Task: estimate the r²SCAN+rVV10 result for Pnma LaBO3(101) on Fm-3m PbSe(100).
Answer: work per unit area to separate the interface into two free surfaces 0.542 J/m², shortest distance across the interface 2.36 Å and interface dipole (ID) -0.426 eV

Task: estimate the r²SCAN+rVV10 result for the hexagonal Mg(0001)/orthorhombic IrSi(010) interface.
Answer: work per unit area to separate the interface into two free surfaces 3.00 J/m², shortest distance across the interface 2.57 Å and ΔΦ (film relative to the substrate) -1.16 eV

Task: estimate the r²SCAN+rVV10 result for the cubic ScSb(100)/cubic CdF2(110) interface.
Answer: shortest distance across the interface 1.96 Å and interface dipole (ID) 0.256 eV

Task: estimate the r²SCAN+rVV10 with HSE06 band edges result for rock-salt MgO(100) with a cubic MgAl2O4(100) overlayer.
Answer: Ev(film) - Ev(substrate) -1.60 eV and Ec(film) - Ec(substrate) -1.02 eV

Q: What does r²SCAN+rVV10 give for the cubic KBr(100)/rhombohedral RbLaSe2(10-14) interface?
A: The work per unit area to separate the interface into two free surfaces is 0.523 J/m², the shortest distance across the interface is 3.20 Å and the interface dipole (ID) is -0.388 eV.

Q: What does r²SCAN+rVV10 with HSE06 band edges give for the Au(111)–monolayer WSi2N4 interface (remark: this method failed a lab check: a barrier's change between two contacts, against spectra)?
A: The n-type Schottky barrier is 1.45 eV and the p-type Schottky barrier is 1.25 eV.

Q: What does r²SCAN+rVV10 give for the α-MoB(001)/orthorhombic AlGaN2(010) [wurtzite (10-10)] interface (remark: this method failed a lab check: work of separation)?
A: The work per unit area to separate the interface into two free surfaces is 2.09 J/m².

Task: estimate the r²SCAN+rVV10 result for the tetragonal MnIr(112)/cubic LiBr(100) interface, lattice match 3.
Answer: shortest distance across the interface 2.60 Å and interface dipole (ID) 0.665 eV

Q: What does r²SCAN with HSE06 band edges give for Ag deposited on Si(111)?
A: The n-type Schottky barrier is 0.670 eV and the p-type Schottky barrier is 0.449 eV.
When Ag on Si is measured, the Schottky barrier for electrons is 0.79 eV (n-type) and the Schottky barrier for holes is 0.54 eV (300 K, p-type).

Q: What does DFT-r2SCAN give for TaWC2 [P-6m2] (remark: the crystal is unstable)?
A: The reaction exothermicity with solid nickel is 1.95 eV per Ni atom.

Task: estimate the r²SCAN+rVV10 result for the tetragonal MgH2(101)/olivine-type Ca2GeO4(100) interface.
Answer: work per unit area to separate the interface into two free surfaces 0.642 J/m², shortest distance across the interface 2.04 Å and interface dipole (ID) 2.26 eV

Task: estimate the DFT-r2SCAN result for Er deposited on InAs(001).
Answer: interfacial energy -2.44 J/m²